DFT results

When NbCu7 [Fm-3m] is calculated with r2SCAN meta-GGA, the largest atomic magnetic moment is 0.94 Bohr magnetons, the magnetization is 0.22 T, the unsigned degree of spin polarisation at E$_F$ is 39 % and the min(E$_{non}$-FM) − E$_{FM}$ is 79 meV per magnetic atom. We ran r²SCAN+U on CuNbO3F [P-1] and found that its largest atomic magnetic moment is 0.73 Bohr magnetons, its magnetization is 0.00 T and its min(E$_{non}$-FM) − E$_{FM}$ is -2 meV per magnetic atom.